| formula | symmetry | method | color coordinate L* | CIE 1976 a* coordinate | color parameter b* | chroma (C*ab) |
|---|---|---|---|---|---|---|
| Al5Sr5Si | P-6m2 | r2SCAN | 78 | 0.00 | 2 | 2 |
| GaY6Se3S2 | C2/m | r2SCAN | 62 | 5 | 5 | 7 |
| Sn4Pt2Ni | C2/m | r2SCAN | 82 | 2 | 2 | 3 |
| ordered Hf0.5Zr1.5Ge | Fmm2 | r2SCAN | 75 | 1 | 1 | 2 |